DFT results

DFT-r2SCAN gives Co (space group Cmcm) (no spin) a DOS near EF (about ±0.4 eV) of 2.397 states/eV per atom and an energy difference ΔE relative to the calculation started from ferromagnetic (FM) order of 532.8 meV per Co atom.